Calculated properties

Formula, System, Functional, Remark, TS energy relative to separated reactants [eV], Activation barrier from the adsorbed state [eV], "E_TS(inhibited) − E_TS(uninhibited), each at its best site [eV]", ΔE_r for forming the adsorbed products from the non-interacting reactants [eV], Overall energy change of reaction from isolated reactants to isolated products [eV]
amorphous SiO2 with 4.1 OH per nm², "reaction O-H* + Hf(MeCp)2Me2 → O-Hf(MeCp)2Me* + CH4 (Hf(MeCp)2Me2 = dimethylbis(methylcyclopentadienyl)hafnium) at a full inhibitor layer of (dimethylamino)trimethylsilane (bound by SiMe3(NMe2) + H* → SiC3H9* + C2H7N; 2.8 per nm²), less one molecule per cell,, 1.45 nm² cell", HSE06-D3(BJ)//r2SCAN+rVV10, not checked against measurements; one patch of a glass that a learned potential made; the slab has a lower form, 0.32, 1.28, 0.91, -1.41, -1.94